Simulation summary

the gas-phase dissociative ionization e⁻ + SiH2FCl → SiH2F + Cl⁺ + 2 e⁻ / CCSD(T)//ωB97X-D3(BJ) (remark: not checked against measurements) / thermodynamic threshold energy at 0 K: 17.79 eV
the gas-phase dissociative ionization e⁻ + Ir(EtCp)(C2H4)2 → Ir(C2H4)2 + EtCp⁺ + 2 e⁻ / r2SCAN-D4//ωB97X-D3(BJ) (remark: not checked against measurements; a ground state's spin is unsure) / thermodynamic threshold energy at 0 K: 11.35 eV
the gas-phase dissociative electron attachment e⁻ + SnHCl3 → SnHCl2 + Cl⁻ / ωB97M-V//ωB97X-D3(BJ) (remark: not checked against measurements) / thermodynamic threshold energy at 0 K: 0.16 eV
gas-phase dissociative electron attachment e⁻ + BaMe → Ba + CH3⁻ / PBE0-D3(BJ)//ωB97X-D3(BJ) (remark: not checked against measurements) / thermodynamic threshold energy at 0 K: 2.00 eV
gas-phase dissociative electron attachment e⁻ + SiMe2Ph → SiMe2 + Ph⁻ / ωB97M-V//ωB97X-D3(BJ) (remark: not checked against measurements) / thermodynamic threshold energy at 0 K: 1.95 eV
fragmentation of an isolated Bi(SH)2 molecule into Bi(SH)⁻ and SH upon electron attachment / CCSD(T)//ωB97X-D3(BJ) (remark: not checked against measurements) / thermodynamic threshold energy at 0 K: 0.48 eV
the gas-phase dissociative ionization e⁻ + CoCp(CO) → Co(CO)⁺ + Cp + 2 e⁻ / CCSD(T)//ωB97X-D3(BJ) (remark: not checked against measurements; a large triples correction) / thermodynamic threshold energy at 0 K: 11.13 eV
the gas-phase ion-pair formation e⁻ + GeHCl → GeH⁺ + Cl⁻ + e⁻ / B2GP-PLYP-D3(BJ)//ωB97X-D3(BJ) (remark: not checked against measurements) / thermodynamic threshold energy at 0 K: 8.22 eV
the gas-phase dissociative ionization e⁻ + ZrClBr3 → ZrClBr2 + Br⁺ + 2 e⁻ / ωB97M-V//ωB97X-D3(BJ) (remark: not checked against measurements) / thermodynamic threshold energy at 0 K: 15.78 eV
gas-phase DEA reaction e⁻ + CH → C⁻ + H / CCSD(T)//ωB97X-D3(BJ) (remark: not checked against measurements) / thermodynamic threshold energy at 0 K: 2.18 eV
dissociative attachment process e + WF3(NH2) → F + WF2(NH2)⁻ in the gas phase / B2GP-PLYP-D3(BJ)//ωB97X-D3(BJ) (remark: not checked against measurements; spin-contaminated) / thermodynamic threshold energy at 0 K: 4.48 eV
loss of Br⁻ from IrBr(CO)3 on gas-phase electron attachment to leave neutral Ir(CO)3 / CCSD(T)//ωB97X-D3(BJ) (remark: not checked against measurements) / thermodynamic threshold energy at 0 K: 0.28 eV
gas-phase dissociative electron attachment e⁻ + ZnMeCl → ZnMe⁻ + Cl / CCSD(T)//ωB97X-D3(BJ) (remark: not checked against measurements) / thermodynamic threshold energy at 0 K: 3.89 eV
the gas-phase dissociative electron attachment e⁻ + InCl2(NiPr2) → InCl2⁻ + NiPr2 / B2GP-PLYP-D3(BJ)//ωB97X-D3(BJ) (remark: not checked against measurements) / thermodynamic threshold energy at 0 K: -0.84 eV
gas-phase dissociative ionization e⁻ + GaCl2(SMe) → GaCl2 + SMe⁺ + 2 e⁻ / ωB97M-V//ωB97X-D3(BJ) (remark: not checked against measurements) / thermodynamic threshold energy at 0 K: 12.44 eV
gas-phase ion-pair formation e⁻ + SbHMe2 → SbMe2⁺ + H⁻ + e⁻ / r2SCAN-D4//ωB97X-D3(BJ) (remark: not checked against measurements) / thermodynamic threshold energy at 0 K: 9.66 eV
electron-impact fragmentation of TiF4(C2H4) gas into the anion TiF4⁻ and the cation C2H4⁺ / PBE0-D3(BJ)//ωB97X-D3(BJ) (remark: not checked against measurements) / thermodynamic threshold energy at 0 K: 8.78 eV
gas-phase dissociative electron attachment e⁻ + GaMe2 → GaMe + CH3⁻ / B2GP-PLYP-D3(BJ)//ωB97X-D3(BJ) (remark: not checked against measurements) / thermodynamic threshold energy at 0 K: 1.43 eV
gas-phase dissociative electron attachment e⁻ + HfEt(NMe2)3 → Hf(NMe2)3 + C2H5⁻ / ωB97M-V//ωB97X-D3(BJ) (remark: not checked against measurements) / thermodynamic threshold energy at 0 K: 3.54 eV
gas-phase EI fragmentation of GeH2(NH2) giving [GeH2]⁺ (a loose complex of fragments) + NH2 + 2e⁻ / ωB97M-V//ωB97X-D3(BJ) (remark: not checked against measurements) / thermodynamic threshold energy at 0 K: 11.22 eV
gas-phase dissociative ionization e⁻ + GaCl(NMe2) → Ga(NMe2) + Cl⁺ + 2 e⁻ / CCSD(T)//ωB97X-D3(BJ) (remark: not checked against measurements) / thermodynamic threshold energy at 0 K: 15.33 eV
gas-phase dissociative ionization e⁻ + SnMe3(NEt2) → SnMe3 + NEt2⁺ (rearranged) + 2 e⁻ / B2GP-PLYP-D3(BJ)//ωB97X-D3(BJ) (remark: not checked against measurements) / thermodynamic threshold energy at 0 K: 7.81 eV
gas-phase dissociative electron attachment e⁻ + Hf(MeCp)(NMe2)3 → Hf(MeCp)(NMe2)2 + NMe2⁻ / B2GP-PLYP-D3(BJ)//ωB97X-D3(BJ) (remark: not checked against measurements) / thermodynamic threshold energy at 0 K: 3.53 eV
reaction ScH2(g) + e⁻ → ScH⁺(g) + H⁻(g) + e⁻ / CCSD(T)//ωB97X-D3(BJ) (remark: not checked against measurements) / thermodynamic threshold energy at 0 K: 8.42 eV